monoclinic sodium zirconium fluoride (Na$_3$ZrF$_6$) (C2/m, No. 12)
functional: DFT-r2SCAN
mass density: 3.23 g/cm3
energy above the lowest-energy combination of other phases: 126 meV atom⁻¹
crystal binding energy relative to isolated atoms: 4.65 eV per atom

Tl2PbCl4 (I-42d)
functional: r²SCAN+rVV10
mass density: 6.49 g/cm3
energy above the lowest-energy combination of other phases: 27 meV atom⁻¹
crystal binding energy relative to isolated atoms: 3.17 eV per atom

tetragonal nickel boride (Ni$_2$B) (I4/mcm, No. 140)
functional: DFT-r2SCAN
mass density: 8.32 g/cm3
energy above the lowest-energy combination of other phases: -20 meV atom⁻¹
crystal binding energy relative to isolated atoms: 5.45 eV per atom
density of states at the Fermi level: 0.57 per eV per atom
measured: density 7.9 g/cm³ (298 K)

monoclinic (SBrF$_2$)(BF$_4$) (P2$_1$/m, No. 11)
functional: r²SCAN+D4
volume per atom: 15.4 Å3/atom

cubic Rh$_2$CoIn intermetallic (Fm$\bar{3}$m, No. 225)
functional: DFT-r2SCAN
magnetic moment per atom: 0.72 μ_B/atom

orthorhombic manganese cobalt nickel arsenide (Mn$_3$CoNi$_2$As$_3$) (Imm2, No. 44)
functional: DFT-r2SCAN
mass density: 7.19 g/cm3
energy above the lowest-energy combination of other phases: 31 meV atom⁻¹
crystal binding energy relative to isolated atoms: 3.95 eV per atom
density of states at the Fermi level: 0.36 per eV per atom

hexagonal thorium telluride (ThTe) (P$\bar{6}$m2, No. 187)
functional: DFT-r2SCAN
mass density: 9.35 g/cm3
crystal binding energy relative to isolated atoms: 5.34 eV per atom
density of states at the Fermi level: 0.31 per eV per atom
measured: ThTe (CsCl type, Pm-3m): density 10.63 g/cm³ (X-ray density)

orthorhombic potassium sodium osmium oxide (K$_2$NaOsO$_6$) (Fmm2, No. 42)
functional: DFT-r2SCAN
formation energy per atom: -1.43 eV per atom